First-principles data

compound & space group & theory & remark & formation energy [eV per atom] \\
\hline
LaYIn2O6 & P3m1 & DFT (LDA) & doubtful: it includes the strain energy of another functional's geometry & -2.7 \\
tetragonal Sc$_{2}$NiO$_{4}$ & I4/mmm, tetragonal & DFT-PBEsol & doubtful & -2.4 \\